A surface O atom (bonded to H and Zn, and to Zn of the adsorbate; accepting an H bond from O; 0.6 Å above the adsorbate-free surface's top heavy atom) beside the adsorbed product of the step O-ZnEt* + O3 → O-Zn(CH2CH2-OOOH)* (earlier: ZnEt2 binds at O-H and loses Et as C2H6) on hydroxylated wurtzite ZnO(0001), with 5.6 bridging OH per nm² (coverage 0.92 per nm²) was studied in r2SCAN ΔSCF on r2SCAN+rVV10 geometries (remark: its lab check passed, but had no case like this; the slab has an unscreened polarization field; the product may have lower forms), where its final-state (screening) contribution to the O 1s binding energy shift from the substrate line equals 1.08 eV.
Within PBEsol ΔSCF on HSE06 geometries, an O atom (bonded to 3 Al at 1.75 to 2.02 Å; 2.8 Å from the defect's centre; 3.1 Å into the amorphous Al2O3 from the interface) at an O vacancy (charge 0; 2.0 Å into the amorphous Al2O3 from the interface) in a stack of amorphous Al2O3 on amorphous InGaZnO4 (remark: atoms' shifts narrowly missed their lab check; one small model of the interface; includes a wider rearrangement of the stack) is found to have a final-state contribution to the O 1s core-level shift relative to the same atom without the defect of -0.27 eV.
Within r2SCAN ΔSCF, C on Si's site next to a vacancy of O in alpha-quartz SiO2 [P3221] (charge +2, atom: O with 3 Si at 1.77 to 1.81 Å, 1.8 Å from the defect) (remark: such values missed their lab check) is found to have a final-state term of the O 1s CLS (referenced to the defect-free bulk) of -0.39 eV.